Computed values

When C substituting for N (site 1 of 6) in InGaAl4N6 (Cm) (1 in 24) is calculated with r2SCAN, the substitutional energy is 4.65 eV.
We ran PBEsol on a substitutional Br impurity at the Se site (BrSe) in CdHgSeTe (No. 160) (1 in every 7 substituted) and found that its substitutional energy is -0.17 eV.
When Sb substituting for Mo in TaMoS2Se2 (P-6m2) (under -3% of biaxial strain in the (0001) plane (on the ordered crystal's own axes), 1 in 4) is calculated with r2SCAN+rVV10 (remark: doubtful: it includes the strain energy of another functional's geometry), the substitutional energy is 5.98 eV.
When Pt substituting for Ru in NbRuAl2 (I-4m2) (1 in 8) is calculated with PET-OMat-S (machine-learned potential), the substitutional energy is -0.68 eV.
We ran PBEsol+D3(BJ) on a Hg substitutional on Al (Hg_Al) in Ga₂InAlO₆ (R3) (on 1 of 4 sublattice sites) (remark: doubtful: it includes the strain energy of another functional's geometry) and found that its substitutional energy is 8.44 eV.
When a substitutional Nb impurity at the Ta site (NbTa) in TaW$_2$MoN$_4$ (No. 164) (1 in every 4 substituted) is calculated with PET-MAD-S 1.6 (machine-learned potential), the substitutional energy is -0.40 eV.
We ran PBE+D4 on a substitutional Br impurity at the Se site (BrSe) (site 4 of 5) in Cd$_6$SSe$_5$ (No. 8) (1 in every 15 substituted) (remark: doubtful: it includes the strain energy of another functional's geometry) and found that its substitutional energy is 0.37 eV.
We ran AM05 on a substitutional Sr impurity at the Ba site (SrBa) in cubic BaSnO$_3$ (No. 221) (1 in every 8 substituted) (remark: doubtful: it includes the strain energy of another functional's geometry) and found that its substitutional energy is 0.21 eV.
When P substituting for O (site 1 of 2) in GaAlO3 (R32) (1 in 24) is calculated with SevenNet-l3i5 (machine-learned potential), the substitutional energy is 7.24 eV.
We ran PBEsol on a substitutional Sb impurity at the Cu site (SbCu) in CuCr$_2$Se$_4$ (No. 141) (1 in every 4 substituted) and found that its substitutional energy is 1.31 eV.
When a substitutional In impurity at the W site (InW) in WTaSeTe$_3$ (No. 156) (1 in every 4 substituted) is calculated with rev-vdW-DF2, the substitutional energy is 2.22 eV.
We ran PBEsol on a substitutional P impurity at the As site (PAs) in wurtzite AlAs (1 in every 24 substituted) and found that its substitutional energy is -0.25 eV.